Computed values

Task: estimate the r²SCAN result for AlMo3O8 (P-1) (wavelength: 555, thickness: 200).
Answer: reflectance R at λ = 555 nm 19 %, LSPR quality factor −ε′/ε″ (λ = 555 nm) 0.00, CIELAB L* 51, red–green coordinate a* 0.00, CIELAB b* -9 and C* value in CIELAB colour space 9